Computed values

the reaction Ni(EtCp)2(g) + 37 O3(g) → Ni(s) + 14 CO2(g) + 37 O2(g) + 9 H2O(g) by ωB97M(2) with measured sublimation enthalpies (remark: the same calculation in ωB97M-V missed its lab check) -> reaction enthalpy at 298 K -148.17 eV
reaction Co(tmeda)Cl2(g) + 3 SiH3N(CH3)2(g) → CoSi2(s) + tmeda(g) + 3 HN(CH3)2(g) + SiCl2(g) + 3 H2(g), tmeda: tetramethylethylenediamine by ωB97M-V with measured sublimation enthalpies and rev-vdW-DF2's formation energy of the solid (remark: this method missed its lab check) -> reaction enthalpy at 298 K 0.50 eV
reaction 1/2 [Cu(Me-amd)]2(g) → Cu(s) + CH3NCCH2(g) + HCN(g) + 3/2 H2(g), Me-amd: N,N'-dimethylacetamidinate by CCSD(T) with measured sublimation enthalpies -> reaction enthalpy at 298 K 2.96 eV
reaction MoO2I2(g) + 2 NH3(g) → Mo(s) + H2(g) + I2(g) + N2(g) + 2 H2O(g) by CCSD(T) with measured sublimation enthalpies -> reaction enthalpy at 298 K 0.66 eV
reaction MoBr4(gas) + 4 SiH2I2(gas) ⟶ MoSi2(solid) + 2 SiBr2(gas) + 8 HI(gas) by ωB97M-V with measured sublimation enthalpies and rev-vdW-DF2's formation energy of the solid (remark: this method missed its lab check) -> reaction enthalpy at 298 K 2.85 eV
reaction WO2Cl2(g) + 2/3 NH3(g) → W(s) + 1/3 N2(g) + O2(g) + 2 HCl(g) by ωB97M(2) with measured sublimation enthalpies (remark: the same calculation in ωB97M-V missed its lab check) -> reaction enthalpy at 298 K 6.04 eV
reaction ScCp2Cl(g) + 2 SiH4(g) → ScSi(s) + 2 CpH(g) + SiH3Cl(g) + 3/2 H2(g) by ωB97M(2) with measured sublimation enthalpies and rev-vdW-DF2's formation energy of the solid (remark: the same calculation in ωB97M-V missed its lab check) -> reaction enthalpy at 298 K 1.84 eV
net reaction Ir(CH2CHCH2)(CO)3(g) + 9H2O(g) = Ir(s) + 6CO2(g) + (23/2)H2(g) by CCSD(T) with measured sublimation enthalpies -> reaction enthalpy at 298 K 2.47 eV